crystal & space group & case & theory & remark & result & measured \\
\hline
(101) Tl$_2$MnCl$_2$Br$_4$ surface & I4/mmm, no. 139 & 22.8-Å-thick slab & r2SCAN+rVV10 & - & calculated VBM–CBM gap 0.70 eV & - \\
KSeO$_4$ & P$\bar{1}$, no. 2 & - & vdW-DF-cx & - & formation energy per atom -0.94 eV atom⁻¹ & - \\
(10$\bar{1}$0) SrCu$_3$Si$_2$ surface & P6$_3$/mmc, no. 194 & 10.4-Å-thick slab & PET-MAD-S 1.6 (machine-learned potential) & - & surface formation energy 1.39 J/m² & - \\
Ba4NiSbO8 & Cmmm & neutral Ba interstitial, 28-atom cell, from the pure elements & PBEsol & - & ΔE$_f$ 1.69 eV & - \\
rhombohedral BTO & - & Ge substitutional on O, 1 out of 21 & PBEsol & - & energy of substitution 9.42 eV & - \\
ZrTi2N3 & C2/m & - & MACE-MPA-0 (machine-learned potential) & - & G$_{VRH}$ 124.3 GPa; polycrystalline Young's modulus (Hill) 317.3 GPa; highest Gamma-point phonon wavenumber of the calculated cell 544.9 1/cm; Poisson's ratio ν$_H$ in the Hill approximation 0.277; polycrystalline longitudinal sound velocity 8.199 km s⁻¹; polycrystalline transverse sound velocity 4.555 km s⁻¹ & - \\
(110) Ti$_3$InAl$_2$ surface & P4/mmm, no. 123 & 4.0-Å-thick slab & HSE06 & - & density of states within about 0.2 eV of the Fermi energy 1.202 states/eV per atom & - \\
PbSnSe2 & R3m & sheet, 1 layer & HSE06+BSE & - & ground-state direct-exciton binding energy 0.404 eV; energy of the lowest optically active exciton 1.179 eV & - \\
Fr$_4$HfTe$_4$ & I$\bar{4}$2m, no. 121 & - & r2SCAN & doubtful & electron effective mass m* 0.99 m₀ & - \\
beta1-potassium hexafluorouranate(IV) & - & (10$\bar{1}$0) slab, 5.7-Å-thick slab & PBEsol & - & surface formation energy 0.32 J/m² & - \\
Mg$_3$Nb$_6$O$_{11}$ & P$\bar{3}$m1, no. 164 & W substitutional on Nb, 1 out of 12 & r2SCAN & - & lattice parameter a 6.037 Å; c-axis length 7.458 Å; mean dopant–neighbour distance over the 5 closest atoms 2.100 Å; change in cell volume per atom -0.503 % & - \\
ZrTiO4 & P21 & (001) surface, 15.3 Å film & r2SCAN & - & ionisation energy 4.07 eV & - \\
Co$_5$Sb$_4$ & I4/m, no. 87 & - & PBEsol+DMFT & - & long-time d-shell moment in the paramagnet (maximum over sites) 0.603 Bohr magnetons; maximum equal-time d-shell moment 1.510 Bohr magnetons; ratio of the quasiparticle effective mass to the band mass 1.610 & - \\
Y5Rh2Au & Fmmm & neutral Rh vacancy, 32-atom cell, from the pure elements & r2SCAN & - & ΔE$_f$ 2.55 eV & - \\
ZnNi$_2$Se$_4$ & I4$_1$/amd, no. 141 & Al substitutional on Zn, 1 out of 4 & OFR2 & doubtful: it includes the strain energy of another functional's geometry & energy of substitution -0.41 eV & - \\
Ga2B4As3Sb3 & P3m1 & neutral Sb vacancy (site 3 of 3), 36-atom cell & SCAN+rVV10 & doubtful & total magnetic moment per cell 0.062 Bohr magnetons; largest on-site spin moment 0.029 Bohr magnetons & - \\
Y$_5$InTe$_4$ & - & (001)-oriented slab, thickness t ≈ 9 Å (ordered-cell indices), Tl substitution at the outermost In sites & HISS & - & calculated VBM–CBM gap 0.00 eV & - \\
(100) LaAg$_2$Si$_2$ surface & I4/mmm, no. 139 & 4.3-Å-thick slab & HSEsol & - & calculated VBM–CBM gap 0.00 eV & - \\
RbZnInAs$_2$ & C2/m, no. 12 & Ga substitutional on Zn, 1 out of 6 & N12 & doubtful: it includes the strain energy of another functional's geometry & energy of substitution 0.14 eV & - \\
Zn$_8$S$_5$Te$_3$ & P3m1, no. 156 & - & HSE06 & - & lattice parameter a 4.031 Å; c-axis length 26.39 Å & - \\
(110) Ba$_8$Pt$_3$Pd$_2$ surface & C2/m, no. 12 & 7.6-Å-thick slab & HSE06 & doubtful: it includes the strain energy of another functional's geometry & surface formation energy 0.40 J/m² & - \\
La2Pd3ZnGe4 & P-4m2 & - & HSE06 & - & density of states within about 0.4 eV of the Fermi energy 0.330 states/eV per atom & - \\
Zr$_3$Fe & Cmcm, no. 63 & Mn substitutional on Fe, 1 out of 6 & r2SCAN & - & density of states within about 0.4 eV of the Fermi energy 1.171 states/eV per atom & - \\
(110) IrSbAs surface & P2$_1$/c, no. 14 & 8.5-Å-thick slab & HSE06 & - & calculated VBM–CBM gap 0.00 eV & bulk IrSbAs (phase not stated): band gap 0.4 eV (ceramic, thermal gap, approximate, from data up to 800 K, resistivity vs temperature) \\